First-principles data

r2SCAN ΔSCF on r2SCAN+rVV10 geometries run on hydroxylated monoclinic ZrO2(-111), with 4.5 bridging OH per nm², surface Zr atom (bonded to 7 O and H; 1.2 Å below the adsorbate-free surface's top heavy atom) beside intact adsorbed SiH2(NHtBu)2, coverage 0.75 per nm² (remark: its lab check passed, but had no case like this; its calibration, in a metal, may not carry over; a bond of the surface opens; less sure for a transition metal in a compound) finished: core-level Zr 3d5/2 binding energy (from the vacuum level of the adsorbate-free surface, calibrated to one measured line) = 186.44 eV